With r²SCAN, we obtain for Sr2TaP2 (strontium tantalum phosphide) (Cm) (remark: the magnetic order is undecided) a net magnetization of 0.01 μB per atom.
With r²SCAN+DMFT at 600 K with a fixed double counting, we obtain for Fe6Si2B (P-62m) a magnetic-ion character at the poorer band edge in DMFT, set to 0 if gapless or if a wide band determines the gap of 0.00 %.
Calculations on AlGe (aluminum germanide) (Pmma) with r²SCAN yield a crystal density of 4.25 g/cm³, an energy relative to competing phases of 18 meV atom⁻¹, a cohesive energy of 3.72 eV per atom and a density of states at the Fermi energy of 0.20 per eV per atom.
With r²SCAN, we obtain for the cubic FeGe (100) surface a surface energy of 1.17 J m⁻².
Calculations on Cs5Bi3Br10F4 (Fm-3m) with HSEsol yield a formation energy from the elements of -1.68 eV per atom.
Calculations on Hf3V2O8 (hafnium vanadium oxide) (P2/c) with HSE yield a calculated minimum direct band gap of 2.75 eV, a crystal density of 8.28 g/cm³ and an energy relative to competing phases of 59 meV atom⁻¹.
With r²SCAN, we obtain for ThFe10Ge2 (thorium iron germanide) (Immm) an elastic shear modulus of 70 GPa and a Young's modulus of 180 GPa.
With r²SCAN+U, we obtain for CuPdO2 (Cmme) a net magnetization of 0.00 μB per atom.
Calculations on intermetallic ZrNiCu2 (Cm) with r²SCAN yield a net magnetization of 0.00 μB per atom.
With r²SCAN, we obtain for Mn3SiB (Pm-3m) a crystal density of 5.26 g/cm³, a cohesive energy of 4.14 eV per atom and a density of states at the Fermi energy of 0.481 per eV per atom.
Calculations on ZrTaN3 (Cmcm) with r²SCAN yield a crystal density of 9.34 g/cm³, a cohesive energy of 7.12 eV per atom and a density of states at the Fermi energy of 0.036 per eV per atom.
With GGA-PBEsol, we obtain for the (2-1-12) surface of Mg2V3Mo6N12 (P-31m) a vacuum work function of 4.43 eV.